Computed values

r2SCAN+rVV10 gives Y5Se4S (R-3m, No. 166) a G-modulus of 39 GPa and an E of 103 GPa.

r2SCAN gives Y2AsTe (R-3m, No. 166) a G-modulus of 46 GPa and an E of 114 GPa.

r2SCAN gives Zr4CoAg (P4/mmm, No. 123) a G-modulus of 53 GPa and an E of 136 GPa.

r2SCAN gives WCrB2 (Amm2, No. 38) a G-modulus of 208 GPa and an E of 504 GPa.